Within r2SCAN meta-GGA, ZnLi$_{2}$F$_{4}$ [No. 227] is found to have a density of 3.65 g/cm³, an energy above competing phases of 24 meV/atom and a cohesive energy of 4.06 eV/atom.